Simulation summary

r2SCAN ΔSCF on r2SCAN+rVV10 geometries gives a Cl atom (bonded to Al) of intact adsorbed AlMe2Cl on a-SiO2 with CH3 bonded to surface Si at 4.1 groups/nm² (surface coverage 0.69 nm⁻²) (remark: not checked against measurements; one small patch, and a learned potential made the glass) a core-level Cl 2p3/2 binding-energy shift (relative to Cl bonded to Al in gaseous AlMe2Cl) of -2.09 eV, an initial-state part of the Cl 2p3/2 shift (relative to Cl bonded to Al in gaseous AlMe2Cl) of -1.28 eV and a final-state (screening) part of the Cl 2p3/2 shift (relative to Cl bonded to Al in gaseous AlMe2Cl) of -0.81 eV.

r2SCAN ΔSCF on r2SCAN+rVV10 geometries predicts that a Cl atom (in ClHHfO; bonded to Hf) of the adsorbed product of the step (O)2HfCl2* + H2O → (O)2HfCl(OH)* + HCl (earlier: HfCl4 binds at O-H and loses Cl as HCl, then the grafted group loses Cl as HCl to another O-H) on HfO2(-111) (monoclinic, hydroxylated, 2.3 terminal OH nm⁻² + 2.3 bridging OH nm⁻²) (surface coverage 0.76 nm⁻²) (remark: not checked against measurements; the product may have lower forms) has a core-level Cl 2p3/2 binding-energy shift (relative to Cl bonded to Hf in gaseous HfCl4) of -1.81 eV, an initial-state part of the Cl 2p3/2 shift (relative to Cl bonded to Hf in gaseous HfCl4) of -1.02 eV and a final-state (screening) part of the Cl 2p3/2 shift (relative to Cl bonded to Hf in gaseous HfCl4) of -0.79 eV.

r2SCAN ΔSCF on r2SCAN+rVV10 geometries predicts that a Cl atom (bonded to Ti; Cl-Ti 2.25 Å) of intact adsorbed TiCl4 on amorphous Al2O3 with a surface fluorine density of 7.2 nm⁻² (surface coverage 0.90 nm⁻²) (remark: not checked against measurements; one small patch, and a learned potential made the glass; the surface is metastable, as it has a lower form; partly dissociated, with a bond stretched by over 18%; a bond of the surface opens) has a core-level Cl 2p3/2 binding-energy shift (relative to Cl bonded to Ti in gaseous TiCl4) of -1.26 eV, an initial-state part of the Cl 2p3/2 shift (relative to Cl bonded to Ti in gaseous TiCl4) of -0.40 eV and a final-state (screening) part of the Cl 2p3/2 shift (relative to Cl bonded to Ti in gaseous TiCl4) of -0.86 eV.

PBEsol ΔSCF on r2SCAN+rVV10 geometries predicts that a Cl atom (bonded to 3 Mo of the surface; one of 3 alike) of reacted Si(nPr)Cl3 (split into C3H7Si (on Mo) and 3 × Cl (on Mo)) on bare Mo(110) (coverage 0.89 per nm²) (remark: not checked against measurements; other products may be lower) has a core-level Cl 2p3/2 binding-energy shift (relative to Cl bonded to Si in gaseous Si(nPr)Cl3, after adding the adsorbate-free surface's work function) of -2.05 eV.

PBEsol ΔSCF on r2SCAN+rVV10 geometries gives a Cl atom (bonded to 3 Ta of the surface; Cl-surface Ta 2.52 to 2.72 Å) of reacted AlCl3 (split into Al (on Ta) and 3 × Cl (on Ta)) on bare Ta(110) (coverage 0.81 per nm²) (remark: not checked against measurements; other products may be lower) a core-level Cl 2p3/2 binding-energy shift (relative to Cl bonded to Al in gaseous AlCl3, after adding the adsorbate-free surface's work function) of -1.63 eV.

r2SCAN ΔSCF on r2SCAN+rVV10 geometries gives a Cl atom (bonded to Al, and to Cu of the surface; one of 2 alike) of intact adsorbed AlCl3 on Cu(111) (clean surface) (surface coverage 1.14 nm⁻²) (remark: not checked against measurements) a core-level Cl 2p3/2 binding-energy shift (relative to Cl bonded to Al in gaseous AlCl3, after adding the adsorbate-free surface's work function) of -3.04 eV, an initial-state part of the Cl 2p3/2 shift (relative to Cl bonded to Al in gaseous AlCl3, after adding the adsorbate-free surface's work function) of -0.10 eV and a final-state (screening) part of the Cl 2p3/2 shift (relative to Cl bonded to Al in gaseous AlCl3, after adding the adsorbate-free surface's work function) of -2.94 eV.

RPBE ΔSCF on r2SCAN+rVV10 geometries gives a Cl atom (in ClTi; bonded to Ti) of the adsorbed product of the step TiCl2* → TiCl* + Cl* (earlier: TiCl4 dissociates at its bond to Cl, then the fragment gives Cl to the face) on bare Ru(0001) (coverage 0.99 per nm²) (remark: not checked against measurements; the product may have lower forms; a charge-transfer final state, so the main line may lie higher) a core-level Cl 2p3/2 binding-energy shift (relative to Cl bonded to Ti in gaseous TiCl4, after adding the adsorbate-free surface's work function) of -3.07 eV.

RPBE ΔSCF on r2SCAN+rVV10 geometries gives a Cl atom (bonded to Sn, and to Ru of the surface; Cl-Sn 2.78 Å, Cl-surface Ru 2.40 Å) of intact adsorbed SnCl4 on bare RuAl(110) (coverage 1.00 per nm²) (remark: not checked against measurements; partly dissociated, with a bond stretched by over 18%; at best metastable, as a reacted form is lower) a core-level Cl 2p3/2 binding-energy shift (relative to Cl bonded to Sn in gaseous SnCl4, after adding the adsorbate-free surface's work function) of -3.90 eV.

HSE06 ΔSCF on r2SCAN+rVV10 geometries gives a Cl atom (in CH3Cl2Si; bonded to Si; one of 2 alike) of reacted SiMeCl3 (split into CH3Cl2Si (on Si) and Cl (on Si)) on clean Si(100)-p(2×2) with buckled dimers (surface coverage 0.85 nm⁻²) (remark: not checked against measurements; other products may be lower) a core-level Cl 2p3/2 binding-energy shift (relative to Cl bonded to Si in gaseous SiMeCl3) of -1.60 eV.

PBEsol ΔSCF on r2SCAN+rVV10 geometries predicts that a Cl atom (bonded to Ti of the surface) of reacted MoOCl4 (split into Cl3MoO (on O and Ti) and Cl (on Ti)) on bare anatase TiO2(101) (coverage 0.86 per nm²) (remark: not checked against measurements; other products may be lower) has a core-level Cl 2p3/2 binding-energy shift (relative to Cl bonded to Mo in gaseous MoOCl4) of -2.63 eV.

RPBE ΔSCF on r2SCAN+rVV10 geometries gives a Cl atom (bonded to Mo, and to 2 W of the surface) of intact adsorbed MoO2Cl2 on W(110) (clean surface) (surface coverage 0.88 nm⁻²) (remark: not checked against measurements; partly dissociated, with a bond stretched by over 18%; at best metastable, as a reacted form is lower) a core-level Cl 2p3/2 binding-energy shift (relative to Cl bonded to Mo in gaseous MoO2Cl2, after adding the adsorbate-free surface's work function) of -2.65 eV.

HSE06 ΔSCF on r2SCAN+rVV10 geometries gives a Cl atom (in Cl3Hf; bonded to Hf) of the adsorbed product of the step HfCl4 → HfCl3* + Cl* on pristine (-111) facet of m-ZrO2 (surface coverage 0.75 nm⁻²) (remark: not checked against measurements; the product may have lower forms) a core-level Cl 2p3/2 binding-energy shift (relative to Cl bonded to Hf in gaseous HfCl4) of -1.68 eV.

r2SCAN ΔSCF on r2SCAN+rVV10 geometries predicts that a Cl atom (bonded to Cl, and to O of the surface) of intact adsorbed Cl2 on bare a-InGaZnO4 (surface coverage 0.86 nm⁻²) (remark: not checked against measurements; one small patch, and a learned potential made the glass; partly dissociated, with a bond stretched by over 18%; at best metastable, as a reacted form is lower; less sure, as electrons probably drifted into a level that the hole pulls down) has a core-level Cl 2p3/2 binding-energy shift (relative to Cl bonded to Cl in gaseous Cl2) of -1.66 eV and a final-state (screening) part of the Cl 2p3/2 shift (relative to Cl bonded to Cl in gaseous Cl2) of -2.47 eV.

r2SCAN ΔSCF on r2SCAN+rVV10 geometries gives a Cl atom (in Cl2HMoO; bonded to Mo; one of 2 alike) of reacted MoO2Cl2 (split into Cl2HMoO (with H from the slab, on Ge) and O (on Si)) on H/Si0.5Ge0.5(100)-(2×1) with two H per dimer, one on each atom (surface coverage 0.82 nm⁻²) (remark: not checked against measurements; one random arrangement of the alloy; other products may be lower; less sure, as electrons probably drifted into a level that the hole pulls down) a core-level Cl 2p3/2 binding-energy shift (relative to Cl bonded to Mo in gaseous MoO2Cl2) of -2.74 eV and a final-state (screening) part of the Cl 2p3/2 shift (relative to Cl bonded to Mo in gaseous MoO2Cl2) of -2.05 eV.

PBEsol ΔSCF on r2SCAN+rVV10 geometries predicts that a Cl atom (bonded to Al; accepting an H bond from O; one of 3 alike) of intact adsorbed AlCl3 on hydroxylated MgO(111) (13.1 bridging OH/nm²) (surface coverage 1.09 nm⁻²) (remark: not checked against measurements) has a core-level Cl 2p3/2 binding-energy shift (relative to Cl bonded to Al in gaseous AlCl3) of -5.81 eV.

r2SCAN ΔSCF on r2SCAN+rVV10 geometries gives a Cl atom (bonded to B) of intact adsorbed BCl3 on bare Ir(111) (coverage 0.98 per nm²) (remark: not checked against measurements; at best metastable, as a reacted form is lower) a core-level Cl 2p3/2 binding-energy shift (relative to Cl bonded to B in gaseous BCl3, after adding the adsorbate-free surface's work function) of -2.84 eV, an initial-state part of the Cl 2p3/2 shift (relative to Cl bonded to B in gaseous BCl3, after adding the adsorbate-free surface's work function) of -0.48 eV and a final-state (screening) part of the Cl 2p3/2 shift (relative to Cl bonded to B in gaseous BCl3, after adding the adsorbate-free surface's work function) of -2.36 eV.

HSE06 ΔSCF on r2SCAN+rVV10 geometries predicts that a Cl atom (in Cl3Hf; bonded to Hf; accepting an H bond from N; one of 3 alike) of the adsorbed product of the step N-H* + HfCl4 → N-HfCl3* + HCl on GaN (10-10) face with all top gallium sites singly occupied by NH2 and all top nitrogen sites singly occupied by hydrogen (surface coverage 1.01 nm⁻²) (remark: not checked against measurements; the product may have lower forms) has a core-level Cl 2p3/2 binding-energy shift (relative to Cl bonded to Hf in gaseous HfCl4) of -3.38 eV.

PBEsol ΔSCF on r2SCAN+rVV10 geometries predicts that a Cl atom (bonded to Si and Co of the surface) of reacted SiMeCl3 (split into CH3Cl2Si (on Co and Si) and Cl (on Co and Si)) on clean CoSi2(111) surface with Si–Co–Si trilayer termination (surface coverage 0.91 nm⁻²) (remark: not checked against measurements; other products may be lower) has a core-level Cl 2p3/2 binding-energy shift (relative to Cl bonded to Si in gaseous SiMeCl3, after adding the adsorbate-free surface's work function) of -2.13 eV.

HSE06 ΔSCF on r2SCAN+rVV10 geometries predicts that a Cl atom (in Cl4H2NSi2; bonded to Si; Cl-Si 2.05 Å; one of 3 alike) of the adsorbed product of the step N-Si(SiCl3)Cl2* + NH3 → N-Si(SiCl3)Cl(NH2)* + HCl (earlier: Si2Cl6 binds at N-H and loses Cl as HCl; SiCl3 = trichlorosilyl) on β-Si3N4(0001) with 6.0 NH2 and 6.0 NH per nm² (coverage 0.67 per nm²) (remark: not checked against measurements; the product may have lower forms) has a core-level Cl 2p3/2 binding-energy shift (relative to Cl bonded to Si in gaseous Si2Cl6) of -2.15 eV.

PBEsol ΔSCF on r2SCAN+rVV10 geometries gives a Cl atom (bonded to Ti of the surface) of reacted TiCl4 (split into Cl3Ti (on Si and Ti) and Cl (on Ti)) on clean C54-TiSi2(001) (surface coverage 0.64 nm⁻²) (remark: not checked against measurements; the thin slab distorts; the surface is metastable, as it has a lower form; other products may be lower) a core-level Cl 2p3/2 binding-energy shift (relative to Cl bonded to Ti in gaseous TiCl4, after adding the adsorbate-free surface's work function) of -4.06 eV.

PBEsol ΔSCF on r2SCAN+rVV10 geometries predicts that a Cl atom (bonded to Al, and to Al of the surface; one of 2 alike) of intact adsorbed AlCl3 on bare, unpassivated (110) NiAl (surface coverage 1.08 nm⁻²) (remark: not checked against measurements) has a core-level Cl 2p3/2 binding-energy shift (relative to Cl bonded to Al in gaseous AlCl3, after adding the adsorbate-free surface's work function) of -2.69 eV.

RPBE ΔSCF on r2SCAN+rVV10 geometries predicts that a Cl atom (bonded to 3 Rh of the surface) of reacted NbCl5 (split into Cl4Nb (on Rh) and Cl (on Rh)) on bare Rh(111) (coverage 1.01 per nm²) (remark: not checked against measurements; other products may be lower) has a core-level Cl 2p3/2 binding-energy shift (relative to Cl bonded to Nb in gaseous NbCl5, the mean over its unlike such atoms, after adding the adsorbate-free surface's work function) of -2.09 eV.

r2SCAN ΔSCF on r2SCAN+rVV10 geometries predicts that a Cl atom (bonded to Hf; one of 2 alike) of intact adsorbed HfCl4 on bare, unpassivated (110) GaAs (surface coverage 0.74 nm⁻²) (remark: not checked against measurements) has a core-level Cl 2p3/2 binding-energy shift (relative to Cl bonded to Hf in gaseous HfCl4) of -2.34 eV, an initial-state part of the Cl 2p3/2 shift (relative to Cl bonded to Hf in gaseous HfCl4) of -0.70 eV and a final-state (screening) part of the Cl 2p3/2 shift (relative to Cl bonded to Hf in gaseous HfCl4) of -1.64 eV.

PBEsol ΔSCF on r2SCAN+rVV10 geometries gives a Cl atom (bonded to Mo) of intact adsorbed MoOCl4 on bare NiSi(010), in the setting Pnma, whose b is the shortest axis (coverage 0.89 per nm²) (remark: not checked against measurements; the thin slab distorts; the surface is metastable, as it has a lower form; at best metastable, as a reacted form is lower; a charge-transfer final state, so the main line may lie higher) a core-level Cl 2p3/2 binding-energy shift (relative to Cl bonded to Mo in gaseous MoOCl4, after adding the adsorbate-free surface's work function) of -3.49 eV.

RPBE ΔSCF on r2SCAN+rVV10 geometries predicts that a Cl atom (in Cl2MoO; bonded to Mo) of reacted MoOCl4 (split into Cl2MoO (on Co) and 2 × Cl (on Co)) on bare Co(0001) (coverage 1.19 per nm²) (remark: not checked against measurements; other products may be lower) has a core-level Cl 2p3/2 binding-energy shift (relative to Cl bonded to Mo in gaseous MoOCl4, after adding the adsorbate-free surface's work function) of -2.66 eV.